## gas-phase reaction Hf(CH3O)3Cp + B(OH)(OSiH3)2 → Hf(OB(OSiH3)2)(CH3O)2Cp + CH3OH, second reactant: a molecular model of boron's hydroxyl; surface modeled: silica
PBE0-D3(BJ)//ωB97X-D3(BJ) results
remark: not checked against measurements
ΔH of reaction at 298 K: -14.5 kJ/mol

## gaseous Zr(OiPr), name: isopropoxozirconium
r2SCAN-D4//ωB97X-D3(BJ) results
electronic energy of the S = 3/2 state relative to the S = 1/2 state: 0.08 eV

## magnesium plumbide (space group Pnma), r²SCAN meta-GGA geometry, axes labelled c, a, b from longest to shortest
PBEsol + Boltzmann transport with a constant mean free path results
remark: the same calculation in r2SCAN missed its lab check; a component's sign depends on the scattering that is assumed
normal Hall coefficient at 295 K (low field along a, negative for n-type conduction): -1.14 ×10⁻¹⁰ m³/C
low-field Hall coefficient R_0 for H ∥ b at T = 295 K: -10.3 ×10⁻¹⁰ m³/C
R_H (ordinary, B → 0, B ∥ c, T = 295 K, negative if electron-like): -2.48 ×10⁻¹⁰ m³/C
ordinary Hall coefficient R_0 in the weak-field limit at 295 K, averaged over directions (negative for electron-like carriers): -4.65 ×10⁻¹⁰ m³/C

## amorphous InGaZnO4 of low density (4.75 g/cm³), Ga atom (bonded to 4 O; 2.92 Å from the defect) at interstitial H (charge -1; as a hydroxyl; nearest metals Zn at 2.5 Å, In at 2.7 Å, In at 2.7 Å, Ga at 2.9 Å and Ga at 3.6 Å)
r2SCAN meta-GGA results
remark: not checked against measurements; a learned potential made the glass; it may ionize in a larger cell; metals trap two of the electrons, and in HSE06 such forms are almost never as stable as charge +1; without the cell's charged background, about 0.2 eV higher per unit of positive charge; with the core hole its sign may differ
Ga 1s binding energy shift in the initial-state approximation, relative to the Ga mean in the pristine film: -0.60 eV
Ga 1s binding energy shift in the initial-state approximation, relative to the same atom without the defect: -0.44 eV

## free-standing (010) slab of polar orthorhombic (Pca21) ZrO2 with 6 cation layers, polar axis: c, adsorbed NH3: 2 per face, cell area: 27 Å²
r2SCAN+rVV10 results
remark: not checked against measurements
surface energy per unit area (mean of both faces, relative to the crystal and free NH3 at 0 K): 0.73 J m⁻²
energy with respect to the bulk monoclinic (P21/c) phase and isolated NH3 at 0 K: 238.3 meV per cation
total energy of the corresponding bulk phase relative to the bulk m-phase (P21/c): 34.8 meV per cation
total-energy change on adsorption per NH3 added to the pristine slab (negative if stabilizing): -1.141 eV

## amorphous Ta2O5 with 4.7 OH per nm², reaction Ru(tmm)(CO)3 → Ru(tmm)(CO)2* + CO (Ru(tmm)(CO)3 = tricarbonyl(trimethylenemethane)ruthenium) at a full inhibitor layer of aniline (bound by aniline + OH* → C6H6N* + H2O; 3.9 per nm²), less one molecule per cell,, 1.27 nm² cell, gas at 10 Pa
transition-state theory on ωB97M-V//r2SCAN+rVV10 results
remark: not checked against measurements; one patch of a glass that a learned potential made; the slab has a lower form; with estimated vibrations
decadic logarithm of the rate coefficient in s⁻¹ for reaction out of the adsorbed state at 250 °C: -5.7

## GaN (space group P63mc), I2 stacking fault on (0001), under 2% compressive biaxial strain in the plane
r2SCAN meta-GGA results
remark: not checked against measurements
fault energy per unit area: 46.6 mJ/m²

## free-standing (211) slab of antipolar orthorhombic (Pbca) HfO2 with 4 cation layers, indices defined for lattice constants 10.0, 5.2, 5.0 Å, nothing adsorbed
r2SCAN+rVV10 results
remark: not checked against measurements
effective coordination number in cation layer 1 from the surface, averaged over both faces: 5.7
effective coordination number in cation layer 2 from the surface, averaged over both faces: 6.9

## germanium (space group P63/mmc), Se on Ge's site at the I3 (T2) stacking fault on (0001), defect charge 0, its bulk site taken as zero
r2SCAN (VASP) results
remark: not checked against measurements
site energy at 1.2 Å from the fault center (hexagonal stacking): 0.119 eV
E_site at d = 2.1 Å from the fault center (cubic layer): 0.052 eV
E_site at d = 4.5 Å from the fault center (cubic layer): 0.079 eV
site energy at 5.3 Å from the fault center (hexagonal stacking): 0.152 eV
site energy at 11.1 Å from the fault center (hexagonal stacking): 0.000 eV

## Si(001)-(2×1):H surface, apart from the reacting sites, reaction AsH2* + H* → AsH* + H2(g) (elimination from an adsorbed fragment; the group's H leaves with the other site's H, and its As atom bonds to that site) at the two atoms of one dimer (Si-AsH2 and Si-H), 2.36 nm² slab cell
r2SCAN+rVV10 results
remark: a structure isn't fully relaxed
R(H-H) in the transition-state geometry, new bond: 0.75 Å
d(As–Si) at the TS (bond formed): 4.09 Å
TS bond length of the As–H bond that is cleaved: 3.26 Å
TS bond length of the Si–H bond that is cleaved: 2.59 Å
lower bound on the imaginary frequency of the transition state: 184 cm⁻¹

## amorphous indium gallium zinc oxide (In:Ga:Zn = 4:1:1 in atomic ratio) with interstitial hydrogen, sample #6, 174 atoms
r2SCAN meta-GGA results
remark: a learned potential made the glass; not checked against measurements
⟨E⟩ over all O sites minus E of the most stable configuration found, charge state +1: 1.03 eV
energy standard deviation across all O sites, charge +1: 0.39 eV

## Rh(CO) adsorbed on Si-terminated MnP-type RhSi(011) (axes b < a < c)
r2SCAN+rVV10//rev-vdW-DF2 results
remark: the same calculation in rev-vdW-DF2 missed its lab check
ΔE_f [Rh(s), CH4(g), H2O(g), H2(g) reference]: 1.54 eV